Computed values

| Compound | Space group | Theory | Energy below which phonons contribute half of the electrical resistivity at 77 K [meV] |
|---|---|---|---|
| tetragonal Sr2MgAu4Al3 | #115 | PBEsol + SOC | 5.0 |
| Nb5AlP2 | I4/mcm | r2SCAN | 20 |
| MnP-type MoAs | - | r2SCAN | 14 |
| hexagonal Zr6CuBi2 | #189 | r2SCAN | 12 |
| cubic Ni3Ga7 | #229 | r2SCAN | 11 |
| orthorhombic ScNiGa2 | #63 | r2SCAN | 16 |
| tetragonal SrPd2SnSi | #129 | PBEsol + SOC | 7.5 |
| tetragonal LaRh2Ge2 | #139 | r2SCAN | 13 |
| CuSe2 | Pa-3 | r2SCAN | 10 |
| DyNi2B2C | I4/mmm | r2SCAN | 14 |
| CaPdIn | Pnma | r2SCAN | 9.1 |
| orthorhombic Sc2Pt | #62 | r2SCAN | 8.9 |
| tetragonal PrPd2As2 | #139 | r2SCAN | 6.7 |
| orthorhombic Y3MgIn2 | #65 | r2SCAN | 11 |
| Cu3Au-type Ni3Sn | - | PBEsol + SOC | 16 |
| cubic Pd6ScO8 | #225 | r2SCAN | 9.3 |
| cubic CeRh3 | #221 | r2SCAN | 14 |
| Mo2Zn9Ga3 | P-3m1 | r2SCAN | 14 |
| tetragonal YPt5Sb | #123 | PBEsol + SOC | 9.2 |
| tetradymite-type Hf2PTe2 | R-3m | PBEsol + SOC | 11 |
| cubic VW2Mo | #216 | r2SCAN | 21 |
| IrSb | P63/mmc | PBEsol + SOC | 6.5 |
| VIr3 | Pm-3m | r2SCAN | 18 |
| tetragonal LaRh2Si2 | #139 | r2SCAN | 14 |